With rev-vdW-DF2, we obtain for solid Sn(C16H36N3O)2 (C16H36N3O has SMILES CC(C)(C)NCC([O-])(CNC(C)(C)C)CNC(C)(C)C) (4 formula units per primitive cell of the P21/c molecular crystal) a mean bond length ⟨d(Sn–O)⟩ of 2.111 Å, a mean bond length ⟨d(Sn–N)⟩ of 2.473 Å, a smallest intermolecular C–H separation of 2.75 Å, a shortest H···H contact between neighboring molecules of 2.29 Å, a shortest C···C contact between neighboring molecules of 3.51 Å and a smallest intermolecular Sn–C separation of 4.40 Å.